DFT results

Task: estimate the SevenNet-0 (machine-learned potential) result for the (110) face of Ti4VGa5 (P4/mmm) (5.8 Å slab).
Answer: E_surf 1.50 J/m^2